Computed values

gaseous NbFI4 was studied in ωB97X-D3(BJ), where its electric dipole moment equals 0.54 D.
Within HSE06 ΔSCF, a Si atom (bonded to 4 O at 1.58 to 1.73 Å; 2.6 Å from the defect's centre; 0.7 Å into the amorphous SiO2 from the interface) at an O vacancy (charge +2; 1.9 Å into the amorphous SiO2 from the interface) in a stack of monoclinic HfO2(001) film on an amorphous SiO2 substrate (remark: atoms' shifts narrowly missed their lab check; one small model of the interface; includes a wider rearrangement of the stack; the frozen core made Si's shifts 12% too large in test molecules; not converged with the cell's size) is found to have a Si 2p core-level shift relative to the same atom in the defect-free structure of 0.68 eV.
Within optB88-vdW//rev-vdW-DF2, Al(iPr-amd)(CH3)2 adsorbed on the aluminum-terminated NiAl(100) slab (iPr-amd: N,N'-diisopropylacetamidinate) (remark: the same calculation in rev-vdW-DF2 missed its lab check; some starts fell apart, so it may be short-lived) is found to have an adsorption energy ΔE_ads (exothermic negative) of -2.34 eV and a formation energy (reference phases: Al(s), CH4(g), NH3(g), H2(g)) of 4.02 eV.
Within transition-state theory on rev-vdW-DF2 with r2SCAN+rVV10's prefactor, a single Rh adatom on monolayer MoSe2 (remark: the same calculation in r2SCAN+rVV10 missed its lab check on barriers) is found to have a hopping rate per path in the easiest direction at 25 °C of 0.13 s⁻¹, a hopping rate per path in the easiest direction at 100 °C of 76 s⁻¹, a hopping rate per path in the easiest direction at 250 °C of 110000 s⁻¹ and a hopping rate per path in the easiest direction at 400 °C of 6.6e+06 s⁻¹.
Within HSE06 ΔSCF on r2SCAN+rVV10 geometries, a Zr atom (bonded to 4 N, and to 2 Ge of the surface) of intact adsorbed Zr(NMe2)4 on bare Ge(100), with buckled dimers (p(2×2)) (coverage 0.78 per nm²) (remark: not checked against measurements; less sure, as electrons probably drifted into a level that the hole pulls down; less sure for a transition metal in a compound) is found to have a Zr 3d5/2 CLS relative to Zr bonded to 4 N in gaseous TDMAZ of 0.51 eV.
Bi/Si(100)-p(2×2) (single adatom, clean surface with buckled dimers) (non-reacted adsorption configuration) was studied in rev-vdW-DF2 (remark: the same calculation in r2SCAN+rVV10 missed its lab check), where its energy required to remove the adatom from the surface to vacuum as a free atom equals 2.75 eV.
Within HSE, an Ir-on-Ga substitution in CuAu-ordered AlGaAs2 (space group P-4m2) (ordered alloy) is found to have a q_min (lowest stable charge state) of -1 e.
The Li–Mg complex (Li(i)–Mg(Ga)) in zinc blende GaAs (most stable geometry for each charge state) was studied in r²SCAN, where its P_min (q = 0), lowest principal value of the elastic dipole tensor Pij (P > 0 for expansion) equals 5.7 eV, its intermediate eigenvalue of the elastic dipole tensor in charge state 0 (positive for lattice expansion) equals 7.1 eV and its P1 in the 0 charge state (elastic dipole principal values ordered P1 ≥ P2 ≥ P3, positive for dilatation of the crystal) equals 7.2 eV.